DFT results

DFT (r2SCAN) run on Re₂GaAlSi₂(102) slab (P4mm) (remark: may be polar) finished: surface energy = 2.4 J/m²
DFT (r2SCAN) run on SnBi₂Sb₂(01-13) slab (P-3m1) (remark: perhaps lowered by a distortion) finished: surface energy = 0.3 J/m²
r2SCAN+rVV10 run on NaMg₄Ag₃Sb₄(100) slab (P-43m) finished: surface energy = 0.7 J/m²
r2SCAN+rVV10 run on Cs2HgSiTe4 (C2), (010) surface finished: surface energy = 0.2 J/m²
DFT (r2SCAN) run on ZnSb₂(100) slab (P2₁/c) finished: surface energy = 0.3 J/m²
DFT (r2SCAN) run on CoAl(BO3)2 (R-3), (10-17) surface, no spin (remark: may be polar) finished: surface energy = 1.9 J/m²
DFT (r2SCAN) run on CdZnSbAs(11-1) slab (P2₁/c) finished: surface energy = 0.4 J/m²
DFT (r2SCAN) run on La₁₃Bi₁₁O₂₄Se₁₂(302) slab (Amm2) (remark: may be polar) finished: surface energy = 0.9 J/m²
DFT (r2SCAN) run on MgSi₃P₂(110) slab (I-4m2) finished: surface energy = 1.0 J/m²
DFT (r2SCAN) run on Ca₂Cu₉Au(11-20) slab (P-6m2) finished: surface energy = 1.3 J/m²
DFT (r2SCAN) run on Sr2Pd (Pnma), (010) surface finished: surface energy = 0.5 J/m²
DFT (r2SCAN) run on K₄Pt₃S₅(0001) slab (P6₃/mcm) finished: surface energy = 0.2 J/m²
DFT (r2SCAN) run on LiTl₂CoF₆(100) slab (Fm-3m) finished: surface energy = 0.3 J/m²
DFT (r2SCAN) run on Ru₂Si(110) slab (Fm-3m) finished: surface energy = 2.1 J/m²
DFT (r2SCAN) run on Cd₂ZnGaSi₂As₅S(1-10) slab (P1) finished: surface energy = 0.6 J/m²
DFT (r2SCAN) run on BaBi₃O₄SeCl(113) slab (P4/nmm) finished: surface energy = 0.4 J/m²